DFT results

Formula, System, Method, Isotropic ¹⁴N hfcc [MHz], ¹⁴N dipolar HFCC A_dip (A∥ = A_iso + 2A_dip) [MHz], e²Qq/h (¹⁴N) [MHz], Atomic spin population (Voronoi partitioning) [electrons]
2H-aluminum nitride, "Os incorporated on the Al sublattice (Os(Al)), charge -1, spin 1, about C3v symmetry, nucleus: N with 3 Al at 1.82 to 1.85 Å and 1 Os at 2.12 Å, 2.12 Å from the atom with the most spin, mean of 3 alike", PBEsol on HSE06 geometries, 1.45, -1.58, 1.41, 0.137